Calculated properties

DFT-PBE gives NaLaBi (I4/mmm) a mean atomic volume of 36.6 Å^3/atom.
rSCAN gives ZrO₂ (P4₂/nmc, No. 137) a calculated band gap of 4.64 eV. As measured, it has a band gap of 5.8 eV (tetragonal).
DFT-PBEsol predicts that Hf₃VAlSi₃ (Pm, No. 6) (+2.4% uniaxial strain along [010]) has a largest V–ligand distance in the first coordination shell of 2.768 Å and a ⟨ε⊥⟩ of -0.752 %.
CHGNet 0.3.0+D3(BJ) (machine-learned potential) gives rhombohedral BaTiO₃ (+1.6% biaxial strain in the (10-10) plane) a softest optical mode frequency at q = 0 (negative if unstable) of 139.4 cm⁻¹.